Computed values

Task: estimate the MGGAC result for AsCrTe [P2₁3].
Answer: maximum spin magnetic moment on a single atom 3.202 Bohr magnetons

Q: What does HISS give for the (001) facet of lacunar spinel GeSe₈V₄ (15.1 Å thick layer)?
A: The maximum spin magnetic moment on a single atom is 2.090 Bohr magnetons.

Task: estimate the DFT-HSE06 result for a Cu dopant on a Ni site (next to 4 Mo and 8 Pt) in Mo-Pt-Ni compound MoPt₄Ni₃ [C2/m] (1 out of 12).
Answer: maximum spin magnetic moment on a single atom 1.405 Bohr magnetons

Task: estimate the DFT-r2SCAN result for magnesium iron oxide (MgFe₂O₄) [P2/m].
Answer: maximum spin magnetic moment on a single atom 3.652 Bohr magnetons
In experiments on MgFe2O4 (spinel, Fd-3m), the ordered moment is 2.48 μB (for Fe, Fe3+ on octahedral B site, 14 mol% Mg on A sites, neutron diffraction).

Task: estimate the DFT (LDA) result for the (112̄0) facet of rubidium cobalt bismuth chloride (RbCoBiCl₆) [P312] (6.7 Å thick layer).
Answer: maximum spin magnetic moment on a single atom 2.393 Bohr magnetons

Task: estimate the DFT-HSE06 result for the (112̄0) facet of barium cobalt fluoride (BaCoF₆) [R3̄m] (3.6 Å thick layer).
Answer: maximum spin magnetic moment on a single atom 3.603 Bohr magnetons

Task: estimate the DFT-r2SCAN result for sodium ruthenium fluoride (Na₂RuF₆) [P3̄1m].
Answer: maximum spin magnetic moment on a single atom 1.330 Bohr magnetons

Q: What does WC give for Ta substituting for Al in ScAlO3 perovskite [Pnma] (1 in 8) (remark: doubtful: differences from other cells or methods may come from unequal k-meshes, smearings or other settings)?
A: The maximum spin magnetic moment on a single atom is 0.480 Bohr magnetons.

Task: estimate the DFT-r2SCAN result for strontium copper nickel fluoride (SrCuNiF₆) [C2].
Answer: maximum spin magnetic moment on a single atom 1.756 Bohr magnetons

Task: estimate the DFT-HSE06 result for BaSrRu2O6 [Imm2].
Answer: maximum spin magnetic moment on a single atom 1.431 Bohr magnetons

Task: estimate the SOGGA result for the (101̄0) facet of cesium strontium manganese bromide (Cs₂SrMnBr₆) [P3̄m1] (20.0 Å thick layer).
Answer: maximum spin magnetic moment on a single atom 4.414 Bohr magnetons

Q: What does HSEsol give for the (100) facet of FPrS [P4/nmm] (3.9 Å thick layer)?
A: The maximum spin magnetic moment on a single atom is 1.925 Bohr magnetons.